compound; space group; system; method; remark; DOS near EF (about ±0.2 eV) [states/eV per atom]
Sn2CGe; #186; under biaxial strain of +1% in the (0001) plane; r2SCAN; -; 0.157
FeCo2NiB4; #6; under biaxial strain of -1% in the (010) plane; PBEsol; doubtful; 0.172